Within OFR2, L1₁-ordered PtCu (+0.8% biaxial strain in the (10-10) plane) is found to have a near-Fermi-level density of states (DOS, window half-width ≈ 0.2 eV) of 0.428 states/eV per atom, a mean Fermi speed of 7.404 10⁵ m/s, an E_strained − E_unstrained of 1.597 meV per atom and an average in-plane stress (σxx + σyy)/2 (tensile > 0) of 2.777 GPa.

CaYB2S6 [R-3] (at 1 GPa) was studied in DFT-r2SCAN, where its near-Fermi-level density of states (DOS, window half-width ≈ 0.2 eV) equals 0.698 states/eV per atom.

SrRh2O6 [P-31m] was studied in DFT (LDA), where its near-Fermi-level density of states (DOS, window half-width ≈ 0.2 eV) equals 0.949 states/eV per atom and its largest atomic spin magnetic moment equals 0.000 Bohr magnetons.

SnGe4C [Cm] (-1% uniaxial strain along [001]) was studied in DFT-HSE06, where its near-Fermi-level density of states (DOS, window half-width ≈ 0.2 eV) equals 0.061 states/eV per atom.

Within DFT-r2SCAN, YScPt2 [P4/mmm] is found to have a near-Fermi-level density of states (DOS, window half-width ≈ 0.2 eV) of 0.546 states/eV per atom, a mean Fermi speed of 6.947 10⁵ m/s, a Hill shear modulus of 41.02 GPa, a VRH-averaged elastic modulus E of 111.7 GPa, an elastic constant C11 of 178.5 GPa and an elastic constant C12 of 106.8 GPa.

Within WC, VCo2 [Immm] (on the lattice of VPt2) (remark: doubtful) is found to have a near-Fermi-level density of states (DOS, window half-width ≈ 0.2 eV) of 1.689 states/eV per atom, a mean Fermi speed of 2.105 10⁵ m/s, a spin polarisation of the electronic states near the Fermi level of -42.07 % and a largest atomic spin magnetic moment of 1.457 Bohr magnetons.

Within DFT-r2SCAN, AgRu7 [Fm-3m] (on the lattice of AgAl7) is found to have a near-Fermi-level density of states (DOS, window half-width ≈ 0.2 eV) of 1.583 states/eV per atom.

VCd3 [Pm-3m] (-1.5% uniaxial strain along [110]) was studied in BEEF-vdW (remark: not the ground state), where its near-Fermi-level density of states (DOS, window half-width ≈ 0.2 eV) equals 0.808 states/eV per atom, its mean Fermi speed equals 4.046 10⁵ m/s, its spin polarisation of the electronic states near the Fermi level equals 29.02 %, its largest atomic spin magnetic moment equals 2.649 Bohr magnetons, its E_strained − E_unstrained equals 0.957 meV per atom and its σ (uniaxial, tension positive) equals -1.035 GPa.

Within DFT (LDA), plutonium monosulphide [Pm-3m] is found to have a near-Fermi-level density of states (DOS, window half-width ≈ 0.2 eV) of 2.170 states/eV per atom, a mean Fermi speed of 1.198 10⁵ m/s, a spin polarisation of the electronic states near the Fermi level of 85.69 % and a largest atomic spin magnetic moment of 5.437 Bohr magnetons.

Within DFT (LDA), Hf4TiMo [Amm2] (at 2 GPa) is found to have a near-Fermi-level density of states (DOS, window half-width ≈ 0.2 eV) of 1.251 states/eV per atom.

Within r2SCAN+rVV10, Ta2MoSe4Te2 [P-6m2] is found to have a near-Fermi-level density of states (DOS, window half-width ≈ 0.2 eV) of 0.648 states/eV per atom.

Within SCAN, ZrAgGe [I4/mmm] is found to have a near-Fermi-level density of states (DOS, window half-width ≈ 0.2 eV) of 0.265 states/eV per atom.

indium monobismuthide [P4/mmm] (at 4 GPa) was studied in TASK, where its near-Fermi-level density of states (DOS, window half-width ≈ 0.2 eV) equals 0.478 states/eV per atom.

Within optB88-vdW, Ti3Mo4 [I4/mmm] (at 10 GPa) is found to have a near-Fermi-level density of states (DOS, window half-width ≈ 0.2 eV) of 1.056 states/eV per atom.

Within DFT (LDA), IrPd3Ge2Si2 [P4mm] is found to have a near-Fermi-level density of states (DOS, window half-width ≈ 0.2 eV) of 0.209 states/eV per atom.

NiCu5Al4 [P3m1] was studied in DFT-HSE06, where its near-Fermi-level density of states (DOS, window half-width ≈ 0.2 eV) equals 0.246 states/eV per atom, its spin polarisation of the electronic states near the Fermi level equals -1.94 % and its largest atomic spin magnetic moment equals 1.214 Bohr magnetons.

Within DFT-PBEsol, Mn2FePtPd2 [P4mm] (remark: not the ground state) is found to have a near-Fermi-level density of states (DOS, window half-width ≈ 0.2 eV) of 0.615 states/eV per atom, a spin polarisation of the electronic states near the Fermi level of -45.41 %, a largest atomic spin magnetic moment of 3.753 Bohr magnetons, a uniaxial magnetocrystalline anisotropy constant Ku (positive for easy axis) of 5.559 MJ/m³ and an orbital moment m_orb of the most strongly magnetic element of 0.015 Bohr magnetons.

Ni3Zn2Sn [P-3m1] (+2.4% shear strain between [11-20] and [0001]) was studied in DFT-PBEsol, where its near-Fermi-level density of states (DOS, window half-width ≈ 0.2 eV) equals 0.500 states/eV per atom, its E_strained − E_unstrained equals 0.847 meV per atom and its shearing stress (τ) equals 0.877 GPa.

CoPt2Cu2 [P-3m1] (-2.4% uniaxial strain along [0001]) was studied in DFT-r2SCAN, where its near-Fermi-level density of states (DOS, window half-width ≈ 0.2 eV) equals 0.675 states/eV per atom, its spin polarisation of the electronic states near the Fermi level equals -49.06 %, its largest atomic spin magnetic moment equals 2.067 Bohr magnetons, its E_strained − E_unstrained equals 6.814 meV per atom and its σ (uniaxial, tension positive) equals -6.644 GPa.

Hf2CoMg [F-43m] was studied in DFT-r2SCAN, where its near-Fermi-level density of states (DOS, window half-width ≈ 0.2 eV) equals 0.652 states/eV per atom, its mean Fermi speed equals 1.880 10⁵ m/s, its spin polarisation of the electronic states near the Fermi level equals 78.58 % and its largest atomic spin magnetic moment equals 1.372 Bohr magnetons.

Within DFT (LDA), USn3 [Pm-3m] (remark: not the ground state; doubtful: a missing or small moment may come from starting with too little spin, or none) is found to have a near-Fermi-level density of states (DOS, window half-width ≈ 0.2 eV) of 1.637 states/eV per atom, a mean Fermi speed of 2.134 10⁵ m/s and a largest atomic spin magnetic moment of 0.001 Bohr magnetons.

Sn2VSSe5 [P3m1] was studied in rev-vdW-DF2, where its near-Fermi-level density of states (DOS, window half-width ≈ 0.2 eV) equals 0.474 states/eV per atom, its spin polarisation of the electronic states near the Fermi level equals 73.16 % and its largest atomic spin magnetic moment equals 1.417 Bohr magnetons.

Within DFT-PBEsol, nickel monosilicide [P4/mmm] is found to have a near-Fermi-level density of states (DOS, window half-width ≈ 0.2 eV) of 0.416 states/eV per atom, a mean Fermi speed of 5.141 10⁵ m/s, a Hill shear modulus of 26.68 GPa, a VRH-averaged elastic modulus E of 76.58 GPa, an elastic constant C11 of 258.5 GPa and an elastic constant C12 of 142.2 GPa. As measured, NiSi (Pnma) has a Young's modulus of 132 GPa (average in polycrystalline thin film).

CoNiAgCu [Pmm2] (-1% uniaxial strain along [001]) was studied in DFT-HSE06, where its near-Fermi-level density of states (DOS, window half-width ≈ 0.2 eV) equals 0.307 states/eV per atom, its spin polarisation of the electronic states near the Fermi level equals -34.53 % and its largest atomic spin magnetic moment equals 2.187 Bohr magnetons.

Within DFT-r2SCAN, WNiP [P-62m] (-3.6% uniaxial strain along [0001], other dimensions held) is found to have a near-Fermi-level density of states (DOS, window half-width ≈ 0.2 eV) of 0.641 states/eV per atom, an E_strained − E_unstrained of 18.08 meV per atom and a σ (uniaxial, tension positive) of -13.50 GPa.

Ta9Cu [Cmmm] (on the lattice of V9Cu) was studied in AM05, where its near-Fermi-level density of states (DOS, window half-width ≈ 0.2 eV) equals 0.816 states/eV per atom.

BaCrF6 [Fm-3m] was studied in DFT (LDA), where its near-Fermi-level density of states (DOS, window half-width ≈ 0.2 eV) equals 0.998 states/eV per atom, its spin polarisation of the electronic states near the Fermi level equals 100 % and its largest atomic spin magnetic moment equals 1.841 Bohr magnetons.

Fe3Cu [Pm-3m] was studied in DFT-r2SCAN (remark: doubtful: this method may have relaxed the cell to another structure than the given one), where its near-Fermi-level density of states (DOS, window half-width ≈ 0.2 eV) equals 0.943 states/eV per atom, its mean Fermi speed equals 2.651 10⁵ m/s, its spin polarisation of the electronic states near the Fermi level equals -69.29 %, its elastic constant C11 equals 129.1 GPa, its elastic constant C12 equals 207.8 GPa and its elastic constant C13 equals 144.7 GPa.

TiAl5TaFe2 [Cm] was studied in DFT-r2SCAN, where its near-Fermi-level density of states (DOS, window half-width ≈ 0.2 eV) equals 0.610 states/eV per atom, its spin polarisation of the electronic states near the Fermi level equals -4.46 % and its largest atomic spin magnetic moment equals 1.942 Bohr magnetons.

Within DFT-HSE06, HfAgZn2 [Fm-3m] (on the lattice of LaAgZn2) is found to have a near-Fermi-level density of states (DOS, window half-width ≈ 0.2 eV) of 0.442 states/eV per atom, a mean Fermi speed of 5.966 10⁵ m/s, a Hill shear modulus of 11.68 GPa, a VRH-averaged elastic modulus E of 30.35 GPa, an elastic constant C11 of 32.13 GPa and an elastic constant C12 of 21.80 GPa.

Within DFT-r2SCAN, HfFePb2O6 [Fm-3m] is found to have a near-Fermi-level density of states (DOS, window half-width ≈ 0.2 eV) of 0.149 states/eV per atom, a spin polarisation of the electronic states near the Fermi level of 99.99 % and a largest atomic spin magnetic moment of 3.479 Bohr magnetons.

Within r2SCAN+rVV10, NbPt2Se4Te2 [Cm] (-0.5% uniaxial strain along [010]) is found to have a near-Fermi-level density of states (DOS, window half-width ≈ 0.2 eV) of 0.460 states/eV per atom, an E_strained − E_unstrained of 0.173 meV per atom and a σ (uniaxial, tension positive) of -0.484 GPa.